First-principles data

1. isolated slab with 6 metal-atom layers built from bulk ferroelectric Pca21 HfO2 in the (100) orientation, clean 1×2 slab, polar direction c, 1 V_O and 2 substitutional La on Hf sites per 51 Å² cell, dopants in cation layer 1 (surface): LDA on r2SCAN+rVV10 geometries (remark: the same calculation in r2SCAN+rVV10 missed its lab check; the doped film is only metastable; the doped film is only metastable with the dopants in the middle) segregation energy relative to the film center (negative if favorable) -1.526 eV per La
2. H2S adsorbed on the bare a-InGaZnO4 surface (a = amorphous), molecular adsorbate, areal density 0.86 nm⁻²: ωB97M-V//r2SCAN+rVV10 (remark: not checked against measurements; one small patch, and a learned potential made the glass; at best metastable, as a reacted form is lower in r2SCAN+rVV10) adsorption energy E_ads (negative = exothermic) -0.79 eV
3. transition state for the gas-phase ligand-exchange reaction Co(CH2CHCH2)(CO)3 + BH3 → CoH(CO)3 + BH2CH2CHCH2, step 1 of 2 along the singlet reaction coordinate: ωB97X-D3(BJ) abs(ν_imag) 250 cm-1, length of the additional Co-B bond between the two reactants 2.49 Å, Mayer bond order of the additional Co–B bond between the two reactants 0.28, net Hirshfeld charge on the first reactant moiety 0.38 e
4. amorphous SiO2 with 1.4 free OH per nm², etch step (*O)3Si(OH) + HF(g) → (*O)2SiF(OH) + *OH (HF breaking the Si-O back bond), at the Si that starts bonded to O at 1.62, O at 1.63, O at 1.65 and O at 1.66 Å, whose 1.66 Å bond breaks, 1.45 nm² cell: HSE06-D3(BJ)//r2SCAN+rVV10 with a CCSD(T) cluster correction (remark: r2SCAN+rVV10 missed its lab check on barriers; one patch of a glass that a learned potential made; one site of one small amorphous model; the surface is metastable, as it has a lower form) energy barrier from the adsorbed reactants to the transition state 0.91 eV, TS energy relative to isolated reactants 0.56 eV, reverse barrier 2.49 eV
5. NH4⁺-assisted Si–O cleavage by aqueous HF2⁻ in the Si(OH)F2-OSi(OH)3 model of SiO2, 3 extra explicit H2O, [preassociated etchant] = 1 M, associative mechanism: PBE0-D3(BJ)/SMD//B3LYP-D4 (remark: this method missed its lab check) Gibbs energy change ΔG for forming the prereaction complex from the separated reactants at 25 °C -4.7 kJ mol⁻¹, first transition-state free energy referenced to the reactants at infinite separation (silicon–fluorine bond formation, 25 °C) 18.4 kJ mol⁻¹, ΔG for forming the first intermediate, an adduct, from the separate reactants at 25 °C -5.6 kJ mol⁻¹, Gibbs free energy of TS2 (Si–F bond formation with H transfer) relative to the separated reactants at 25 °C 35.0 kJ mol⁻¹, ΔG(separated reactants → adduct Int2) at 25 °C 19.2 kJ mol⁻¹, G(INT3, adduct) − G(separated reactants) at 25 °C 7.4 kJ mol⁻¹
6. a-InGaO (In:Ga = 1:2), Ga atom (bonded to 5 O; to 6 O without the defect; 2.47 Å from the defect) at an O vacancy (charge 0; the missing O was bonded to 2 In and 2 Ga; nearest metals Ga at 1.5 Å, In at 1.9 Å, In at 2.3 Å, Ga at 2.5 Å and Ga at 3.4 Å): LAK on r2SCAN geometries (remark: such values missed their lab check; a learned potential made the glass; the sign means little, as η is near 1) NQCC C_Q for Ga-71 -19.8 MHz
7. CH3N(C)CH2CNC adsorbed on Co(0001): r2SCAN+rVV10//rev-vdW-DF2 (remark: the same calculation in rev-vdW-DF2 missed its lab check; its magnetic state may differ from rev-vdW-DF2's) reaction energy to form it from the gases CH4, NH3 and H2 8.19 eV
8. Si2N2O [Cmc21], nitrogen on the oxygen site, charge 0, spin 1/2, about Cs symmetry, nucleus: N with 2 Si at 1.70 Å, part of the defect and with the most spin: DD-PBE0 on HSE06 geometries ¹⁴N Fermi contact hyperfine constant 27.1 MHz, nitrogen-14 anisotropic hyperfine parameter (A∥ − a)/2 38.6 MHz, ¹⁴N NQCC 5.60 MHz, site spin magnetisation (Voronoi-cell integration) 0.843 electrons